Simulation summary

PBEsol on r2SCAN+rVV10 geometries gives Pmn21-HfO₂ (polar orthorhombic) as a freestanding (101) slab 5 cation layers thick (Miller indices based on a 3.4 × 5.1 × 3.8 Å unit cell, unpassivated, surfaces named according to the polarization before relaxation) (remark: not checked against measurements) an energy of the crystal that it was cut from relative to the bulk monoclinic (P21/c) phase of 115.1 meV per cation.